1. tetragonal CsMg4PAs2 (space group No. 123), -2% (100) biaxial strain: DD-PBE0 theoretical direct gap Eg,dir 2.028 eV
2. Sn4SeS5 (space group Pm): DFT (LDA) D(E) averaged from about 0.4 eV below to about 0.4 eV above EF 0.338 states/eV per atom, mixing energy relative to Sn2Se3 and Sn2S3 in the R-3m structure -1.581 meV atom⁻¹
3. orthorhombic Nb2Ru3Al (space group No. 65): DFT-r2SCAN unit-cell edge length a 4.366 Å, unit-cell edge length b 13.20 Å, length of lattice vector c 3.113 Å, ρ 9.551 g/cm^3, mean nearest-neighbour distance 2.662 Å
4. tetragonal AgSn3 (space group No. 123): DFT-PBEsol (remark: doubtful) intraband plasma energy for polarisation parallel to the c axis 8.403 eV, c-axis resistivity–mean free path product 8.352 10⁻¹⁶ Ω m², transverse sound velocity vt of the polycrystalline aggregate 0.963 km/s, Debye temperature from elastic constants 113.4 K
5. monoclinic CsGaSe2 (space group No. 5): TASK (remark: doubtful) direction-averaged hole mass mh (harmonic mean) 1.859 m0
6. chalcopyrite LiInTe2 (space group No. 122), +1.6% (110) biaxial strain: r²SCAN+D3(BJ) (remark: without LO-TO splitting) ω_max(Γ) 324 cm-1
7. LiTiRhGe (space group F-43m), on the lattice of LiHfRhGe: MS2 theoretical direct gap Eg,dir 1.587 eV
8. Hf2Ti2N3 (space group I4/mmm): optPBE-vdW (remark: doubtful: it includes the strain energy of another functional's geometry) formation energy from the elements -1.63 eV atom⁻¹